First-principles data

compound & symmetry & system & method & remark & result & observed \\
\hline
TiTaNiGa5 & P4/mmm & - & vdW-DF & - & density of states within about 0.2 eV of the Fermi energy 0.772 states/eV per atom; spin polarization around the Fermi energy -3.01 %; maximum local spin moment 0.255 μB & - \\
Ta6PtAl & Pm-3 & - & DFT-r2SCAN & - & V/N 17.3 Å³/atom & - \\
GeAs2 & Pbam & - & rev-vdW-DF2 & - & conduction-band effective mass 0.12 m_e & - \\
Zr3Ti3Sn2Si & P-62m & - & DFT (LDA) & - & calculated energy gap 0.00 eV & - \\
CuBS2 & I-42d & -1.6% equibiaxial strain in (100) & DFT-r2SCAN & - & V/N 13.8 Å³/atom & - \\
Ga6NP4As & P3m1 & - & DFT-HSE06 & doubtful: the gap is so narrow that the bands may be inverted & hole conductivity effective mass (directional harmonic mean) 0.187 m_e & - \\
ordered HfTaSe3.5Te0.5 & Pm & - & HSE06+D3(BJ) & - & calculated energy gap 0.00 eV & - \\
Y2Fe3RuGe4 & C222 & - & DFT-PBEsol & - & formation energy per atom -0.56 eV atom⁻¹ & - \\
AlN (aluminum nitride) & F-43m & at 6 GPa & DD-PBE0 & - & calculated energy gap 5.07 eV & AlN (zincblende, F-43m) at ambient pressure: band gap 5.4 eV (0 K) \\
SnHg3S4 & P-43m & - & DFT-r2SCAN & - & formation energy per atom -0.19 eV atom⁻¹ & - \\
ordered YTe0.5S0.5 & R3m & - & DFT (LDA) & - & formation energy per atom -1.92 eV atom⁻¹ & - \\
GdCoGe3 & I4mm & - & LDA+U & - & density of states within about 0.2 eV of the Fermi energy 0.327 states/eV per atom; spin polarization around the Fermi energy 1.22 %; maximum local spin moment 6.910 μB & - \\
MoW2Ge & Ama2 & - & PET-OMat-S (machine-learned potential) & - & V/N 15.5 Å³/atom & - \\
Cr3Al4In4 & Cm & - & DFT-PBEsol & not the ground state & V/N 16.8 Å³/atom & - \\
Zr4CN3 & Cmmm & - & WC & - & density of states within about 0.2 eV of the Fermi energy 0.300 states/eV per atom & - \\
Cs4CdSc2Cl12 & R-3m & +3.38% shear, axes [11-20] and [1-100] & DFT-HSE06 & - & calculated energy gap 4.99 eV & - \\
C2H8FN4O4P & Cc & at 3 GPa & DSH & - & calculated energy gap 9.02 eV & - \\
SnPt2S2Se4 & P3m1 & -1.2% uniaxial strain along [1-100] & r²SCAN+D3(BJ) & - & mean transverse normal strain 0.524 % & - \\
ordered WSe1.5Te0.5 & P-6m2 & - & DFT-HSE06 & doubtful: it includes the strain energy of another functional's geometry & formation energy per atom -0.47 eV atom⁻¹ & - \\
C2H7ClN4O5 & P2_1/c & at 2 GPa & r²SCAN+D3(BJ) & - & calculated energy gap 5.41 eV & - \\
ordered BaZnSe1.5S0.5 & P1 & - & DFT-HSE06 & - & V/N 34.7 Å³/atom & - \\
Cu5Si & P-62m & - & HSE12s & - & density of states within about 0.2 eV of the Fermi energy 0.240 states/eV per atom & - \\
C10H10CuN2S8 & P-1 & - & optB88-vdW & - & density of states within about 0.4 eV of the Fermi energy 0.168 states/eV per atom & - \\
CaO2 (calcium peroxide) & C2/c & - & DFT (LDA) & doubtful & conduction-band effective mass 0.92 m_e & - \\
HfPt2Se3Te3 & P3m1 & - & DFT (LDA) & - & calculated energy gap 0.00 eV & - \\
TiSn2NbTe8 & P3m1 & - & optB88-vdW & - & V/N 31.4 Å³/atom & - \\
ordered GaP0.75Sb0.25 & I-42m & - & DFT-r2SCAN & - & formation energy per atom -0.40 eV atom⁻¹ & - \\
HfRuNi4 & F-43m & - & DFT-r2SCAN & - & net spin moment 0.40 μB/atom & - \\
RuPd3Ge4 & Pm & - & DFT-PBEsol & - & formation energy per atom -0.46 eV atom⁻¹ & - \\
Y6O3N2 & C2/m & - & DFT-r2SCAN & - & mean bond length between the Y site and its 5 nearest neighbours 2.420 Å & - \\
UCr2 & Fd-3m & - & DFT-PBEsol & - & density of states within about 0.2 eV of the Fermi energy 1.619 states/eV per atom & - \\
NaSn2As2 & R-3m & +0.75% [1-100] uniaxial strain & DFT-r2SCAN & doubtful: this method may have relaxed the cell to another structure than the given one & density of states within about 0.2 eV of the Fermi energy 0.222 states/eV per atom; E(ε) − E(0) -0.222 meV/atom; uniaxial stress (+ tensile, − compressive) -0.386 GPa & - \\